When Hf on La's site next to Y on La's site in hexagonal La2O3 [P-3m1] (charge 0, spin 1/2, about C1 symmetry, nucleus: La with 7 O at 2.34 to 2.75 Å, 3.85 Å from the atom with the most spin) is calculated with r2SCAN on HSE06 geometries (remark: the isotropic part lacks core polarization), the isotropic ¹³⁹La hyperfine coupling a is 19.1 MHz and the axial ¹³⁹La hyperfine coupling b (A∥ = a + 2b) is -0.40 MHz.